| crystal | space group | method | result | measured |
|---|---|---|---|---|
| La4N2S3 | C2/c | hybrid DFT (HSE06) | mass density 5.312 g cm⁻³; average nearest-neighbor distance ⟨dNN⟩ 2.549 angstrom; a 12.95 angstrom; cell length b 10.08 angstrom; lattice parameter c 6.513 angstrom; β (conventional cell) 90.61 ° | - |
| RaSnCl6 | R-3 | DFT (r2SCAN) | mass density 4.223 g cm⁻³; average nearest-neighbor distance ⟨dNN⟩ 2.570 angstrom; a 9.427 angstrom; lattice parameter c 8.542 angstrom; average distance from Cl to the nearest atom 2.450 angstrom | - |
| Sc3YAl2N6 | P-3m1 | DFT (r2SCAN) | mass density 4.593 g cm⁻³; average nearest-neighbor distance ⟨dNN⟩ 2.193 angstrom; a 3.140 angstrom; lattice parameter c 15.31 angstrom; average Y-site bond length (6 nearest neighbors) 2.341 angstrom | - |
| Mg3Cd2HgS6 | C2/m | DFT-PBEsol | mass density 3.999 g cm⁻³; average nearest-neighbor distance ⟨dNN⟩ 2.378 angstrom; a 6.828 angstrom; cell length b 11.78 angstrom; lattice parameter c 7.453 angstrom; β (conventional cell) 107.0 ° | - |
| Cs2Pt | Fm-3m | hybrid DFT (HSE06) | mass density 5.472 g cm⁻³; average nearest-neighbor distance ⟨dNN⟩ 3.568 angstrom; a 8.240 angstrom; average Cs-site bond length (4 nearest neighbors) 3.568 angstrom | - |
| BaSnS2 | P21/m | DFT-PBEsol | mass density 4.705 g cm⁻³; average nearest-neighbor distance ⟨dNN⟩ 2.839 angstrom; a 4.485 angstrom; cell length b 4.278 angstrom; lattice parameter c 11.86 angstrom; β (conventional cell) 96.45 ° | BaSnS2 (monoclinic, P21/c): density 4.65 g/cm³ (calculated from X-ray cell) |
| TaRuCu4 | F-43m | DFT-PBEsol | mass density 11.97 g cm⁻³; average nearest-neighbor distance ⟨dNN⟩ 2.492 angstrom; a 6.675 angstrom; average Cu-site bond length (6 nearest neighbors) 2.360 angstrom | - |
| Ag2YBiTe4 | P2/m | DFT (r2SCAN) | mass density 7.203 g cm⁻³; average nearest-neighbor distance ⟨dNN⟩ 3.059 angstrom; a 7.449 angstrom; cell length b 4.408 angstrom; lattice parameter c 7.643 angstrom; β (conventional cell) 109.8 ° | - |